DFT results

Crystal & Symmetry & System & Method & N(E) within ~0.2 eV of E$_F$ [states/eV per atom] & avg. Fermi velocity v$_F$ [10⁵ m/s] \\
\hline
YZr$_2$Au & #99 & on the lattice of YZr2Ni & LDA & 0.827 & 3.387 \\